Simulation summary

formula & symmetry & functional & result \\
\hline
Ho4GaSbS9 & Aea2 & r2SCAN & electron mass (along b) 2.0 m_e; electron mass (along c) 2.8 m_e; electron mass (along a) 9.1 m_e \\
monoclinic ScGaI4 & C2/m, monoclinic & r2SCAN+rVV10 & electron mass (along b) 0.49 m_e; electron mass (at 28° from the normal to the ab plane) 27 m_e \\
trigonal K3NaMg2Cl8 & P-3m1, trigonal & r2SCAN+rVV10 & electron mass (in the ab plane) 0.46 m_e; electron mass (along c) 0.43 m_e \\
trigonal TlCr2RhO8 & P-3m1, trigonal & r2SCAN & electron mass (in the ab plane) 1.1 m_e \\
Ge2SiAs3 & C2/m & r2SCAN+rVV10 & electron mass (at 23° from the normal to the ab plane) 0.28 m_e; electron mass (along b) 0.36 m_e; electron mass (at 4° from [10−1]) 0.97 m_e \\
monoclinic Rb2Cd2SeS2 & C2/m, monoclinic & r2SCAN+rVV10 & electron mass (at 25° from [101]) 0.22 m_e; electron mass (along b) 0.27 m_e; electron mass (at 8° from [10−1]) 0.36 m_e \\
monoclinic C8H4MnO4 & P2/c, monoclinic & r2SCAN+rVV10 & electron mass (along b) 3.8 m_e; electron mass (at 9° from the normal to the ab plane) 11 m_e; electron mass (at 9° from a) 24 m_e \\
monoclinic KLa5V2O13 & C2/m, monoclinic & r2SCAN & electron mass (along b) 3.4 m_e; electron mass (along a) 16 m_e \\
monoclinic CaN & C2/m, monoclinic & r2SCAN & electron mass (at 7° from c) 0.83 m_e; electron mass (along b) 1.4 m_e; electron mass (at 7° from the normal to the bc plane) 4.8 m_e \\
trigonal TlAsO3 & P-31c, trigonal & r2SCAN+rVV10 & electron mass (in the ab plane) 0.50 m_e; electron mass (along c) 1.4 m_e \\
rhombohedral LiCa3OsO6 & R-3c, rhombohedral & r2SCAN & electron mass (in the ab plane) 3.3 m_e; electron mass (along c) 3.0 m_e \\
tetragonal Rb3Hg2Cl2F5 & I4/mmm, tetragonal & r2SCAN & electron mass (in the ab plane) 0.53 m_e; electron mass (along c) 0.48 m_e \\
triclinic C16H12N3O4Re & P-1, triclinic & r2SCAN+rVV10 & electron mass (at 19° from the normal to the ac plane) 9.1 m_e; electron mass (at 19° from a) 20 m_e; electron mass (at 13° from the normal to the ab plane) 29 m_e \\
rhombohedral Rb2Pt(IO3)6 & R-3, rhombohedral & r2SCAN & electron mass (in the ab plane) 16 m_e; electron mass (along c) 22 m_e \\
α-AgVO3 & - & r2SCAN & electron mass (at 7° from the normal to the ab plane) 1.6 m_e; electron mass (along b) 3.4 m_e; electron mass (at 7° from a) 4.7 m_e \\
triclinic Sc4Zr3O12 & P1, triclinic & r2SCAN & electron mass (at 21° from [10−1]) 3.8 m_e; electron mass (at 18° from b) 4.3 m_e; electron mass (at 20° from [111]) 7.6 m_e \\